Calculated properties

We ran harmonic transition-state theory on optB88-vdW//rev-vdW-DF2 on the ZrI$_3$–H bond-breaking step ZrHI$_3$* → ZrI$_3$* + H* on Al-terminated D023-ZrAl$_3$(110) (remark: the same calculation in rev-vdW-DF2 missed its lab check on barriers) and found that its 200 °C forward rate constant, log10(k/s⁻¹) is 7.9, its 300 °C forward rate constant, log10(k/s⁻¹) is 8.8, its 400 °C forward rate constant, log10(k/s⁻¹) is 9.5 and its log10 of the reverse rate coefficient in s⁻¹ per surface site at 300 °C, for unit coverages of the reacting species is 12.3. We ran r2SCAN on rhombohedral GeTe (space group R3m) (polar rhombohedral structure, in uniaxial strain normal to (11-20), lateral lattice held) (remark: past the first instability in r2SCAN) and found that its stored elastic energy at 6% elongation is 25.6 meV/atom, its stored elastic energy at 9% elongation is 53.3 meV/atom, its stored elastic energy at 12% elongation is 88.3 meV/atom, its stored elastic energy at 15% elongation is 128.6 meV/atom, its stored elastic energy at 18% elongation is 172.5 meV/atom and its stored elastic energy at 21% elongation is 218.8 meV/atom. When vanadium-doped 2H-MoS$_2$ (P63/mmc) at a doping level of 5.8×10²⁰ atoms/cm³ (3.12% Mo-site substitution) (ordered uncharged dopants in a bulk layered crystal, r2SCAN+rVV10-optimized lattice of the undoped material, spin-orbit effects ignored) is calculated with LAK on r²SCAN+rVV10 geometries (remark: the same calculation in HSE06 missed its lab check), the calculated ΔE$_g$ on doping (host-like band edges) is -0.043 eV. When the elementary step SiHCl$_3$* → SiHCl$_2$* + Cl* on the Si termination of NiSi$_2$(111) at 15.6 nm⁻² Ni precoverage (1.15 nm² surface supercell) is calculated with optB88-vdW//rev-vdW-DF2 (remark: the same calculation in rev-vdW-DF2 missed its lab check on clean surfaces' barriers; a reactant or product has no intact minimum), the reverse reaction barrier with respect to separately adsorbed products is 0.52 eV, the energy of the activated complex relative to the reactant in the gas phase is -1.10 eV and the ΔE$_{TS}$ relative to the clean surface (gas-phase reference for both) is -1.08 eV. We ran r2SCAN on As on Ga's site with added H near the interface of Al2O3 on cation-terminated In0.5Ga0.5As(001) (0.6 Å into the In$_{0.5}$Ga$_{0.5}$As from interface 1, its upper cation-terminated (001) face against Al$_2$O$_3$) (remark: one site in one model; shallow levels aren't counted; the passivant doesn't stay bonded at the defect; includes a wider rearrangement of the stack) and found that its stable charge from the valence band maximum to the conduction band minimum of In$_{0.5}$Ga$_{0.5}$As is 1 e. When the complex formed by an Al substitutional and F in an interstitial position (Al$_\text{Ge}$–F$_\text{i}$) in diamond-cubic Ge (space group Fd-3m) (at the measured lattice, charge 0, C1 but nearly Cs symmetry, atom: the defect's Al, with 1 F and 3 Ge as neighbours) is calculated with r2SCAN (remark: the cell may be too small), the on-site force constant along the stiffest axis (all other atoms fixed) is 18.2 eV/Å², the on-site force constant along the intermediate principal axis (all other atoms fixed) is 12.9 eV/Å² and the on-site force constant along the softest direction (all other atoms fixed) is 12.2 eV/Å². When the etch step *Zn + *OH + HF(g) + NH3(g) → *Zn-F + H2O(g) + NH3(g) (HF turning OH into H2O, with NH3 as the proton's relay) on hydroxylated wurtzite ZnO(0001), with 5.6 bridging OH per nm² (1.08 nm² cell) is calculated with r²SCAN+rVV10 (remark: the polar slab has an unscreened field), the zero-point energy correction to the co-adsorption energy of the two reactant molecules is 0.15 eV and the zero-point vibrational energy (ZPVE) correction to the reaction energy, with reactants and products at infinite separation is 0.01 eV. When AlAs (F-43m) with Ge on 3.12% of the Al sites (6.8×10²⁰ cm⁻³) (periodic array of neutral dopants, at the undoped r2SCAN lattice, no spin-orbit coupling) is calculated with HSE06 on r²SCAN geometries (remark: not checked against measurements; other states lie between the host-like edges), the calculated ΔE$_g$ on doping (host-like band edges) is -0.007 eV and the calculated doped-supercell band gap (filled to empty bands, sampled k-points) is 0.056 eV. When the reaction Si-O + H2S → Si-SH + H-O of one molecule with one Si-O bond in amorphous phosphosilicate with a 1:8 phosphorus-to-silicon atom ratio (represented by Si$_{32}$P$_4$O$_{74}$) (one bond chosen as representative, 1.61 Å long, coordination 4 O at the attacked Si and 2 Si at the leaving O, angle at that O 158°) is calculated with r²SCAN+rVV10 (remark: this method missed its lab check on reaction energies; the glass is a bond-switching model), the Δ$_r$G at 25 °C and gas partial pressures of 1 bar each is 1.54 eV, the Δ$_r$G at 400 °C and gas partial pressures of 1 bar each is 2.15 eV and the Δ$_r$G at 900 °C and gas partial pressures of 1 bar each is 2.91 eV. We ran G0W0@ωB97X-D3(BJ)//ωB97X-D3(BJ) on gaseous Ru(tBu-dad) (name: (1,4-di-tert-butyl-1,4-diazabutadiene)ruthenium) (remark: not checked against measurements; a ground state's spin is unsure) and found that its vertical ionization energy from occupied level 19 (counted from the HOMO, degenerate levels as one) is 13.0 eV, its vertical ionization energy from occupied level 20 (counted from the HOMO, degenerate levels as one) is 13.1 eV, its vertical ionization energy from occupied level 21 (counted from the HOMO, degenerate levels as one) is 13.9 eV, its vertical ionization energy from occupied level 22 (counted from the HOMO, degenerate levels as one) is 14.4 eV, its vertical ionization energy from occupied level 23 (counted from the HOMO, degenerate levels as one) is 14.8 eV and its vertical ionization energy from occupied level 24 (counted from the HOMO, degenerate levels as one) is 15.3 eV. We ran HSE06-D3(BJ)//r²SCAN+rVV10 on the reaction N-H* + ZrCl4 → N-ZrCl3* + HCl (first ligand exchange) on NH$_2$/H-terminated AlN(10-10) (one NH$_2$ per surface Al, one H per surface N) (0.93 nm² surface cell) (remark: r2SCAN+rVV10 missed its lab check on barriers; other bonds change too) and found that its E$_a$ (largest rise from a local minimum to a saddle point) is 0.52 eV, its transition-state energy relative to the separated reactants is -1.84 eV, its back-reaction barrier from the surface-bound products is 0.73 eV and its overall activation energy (maximum energy increase from any state to any later state, including desorption) is 1.74 eV. When a C atom (in C9H15Pt; bonded to H, 2 C and Pt, and to Pt of the surface; one of 2 alike) of the adsorbed product of the step Pt(MeCp)Me3 → C9H15Pt* + H* (Pt(MeCp)Me3 dissociates at a C-H bond of the ring's methyl) on clean (111) surface of platinum (θ = 0.94 nm⁻²) is calculated with PBEsol ΔSCF on r²SCAN+rVV10 geometries (remark: not checked against measurements; the program warned about the relaxation's electronic state; the product may have lower forms), the core-level C 1s binding-energy shift (relative to C bonded to H, 2 C and Pt in gaseous Pt(MeCp)Me3, C-C 1.43 Å, C-Pt 2.33 Å, after adding the adsorbate-free surface's work function) is 0.27 eV. When antisite disorder in tetragonal MoSi$_2$ (space group I4/mmm) (S = 0.90 on a scale from 0 (random) to 1 (ordered), ferromagnetic start, static atoms, directional average, majority and minority spin currents in parallel) is calculated with PBEsol + Kubo-Greenwood (remark: not checked against measurements; spin mixing could raise it; the true value may be far higher, owing to localization; the host has few or slow carriers, so it may be off severalfold; relaxed without spin), the residual (zero-temperature) resistivity is 427 μΩ cm. When SiMe2(NMe2)2 adsorbed on a free monolayer of WS2 (coverage 0.72 per nm², intact) is calculated with r²SCAN+rVV10, the shortest non-bonded adsorbate H to surface S distance is 2.79 angstrom and the largest Si-N bond length change upon adsorption is 0.026 angstrom. We ran r2SCAN on the complex formed by an Y atom occupying a Hf lattice site and H in an interstitial position (Y$_\text{Hf}$–H$_\text{i}$) in hafnon (HfSiO$_4$) (q = 0) (remark: such values missed their lab check) and found that its initial-state chemical shift of the oxygen 1s binding energy for one atom 1.3 Å from the centre of the defect, referenced to the perfect lattice is 1.84 eV, its initial-state chemical shift of the oxygen 1s binding energy for one atom 1.9 Å from the centre of the defect, referenced to the perfect lattice is -0.41 eV, its initial-state chemical shift of the oxygen 1s binding energy for one atom 2.0 Å from the centre of the defect, referenced to the perfect lattice is -0.32 eV, its initial-state chemical shift of the oxygen 1s binding energy for one atom 2.4 Å from the centre of the defect, referenced to the perfect lattice is -0.23 eV, its initial-state chemical shift of the oxygen 1s binding energy for one atom 2.7 Å from the centre of the defect, referenced to the perfect lattice is -0.32 eV and its initial-state chemical shift of the oxygen 1s binding energy for one atom 2.9 Å from the centre of the defect, referenced to the perfect lattice is 0.31 eV. We ran rev-vdW-DF2 with HSE06 band edges on a Re atom occupying an In lattice site (ReIn) in wurtzite InN (space group P6$_3$mc) (chemical potentials referenced to the elemental phases) (remark: an unsure finite-size correction; not checked against measurements) and found that its defect formation energy at mid-gap is -1.89 eV and its favored charge state for the Fermi level at the gap center is 4 e.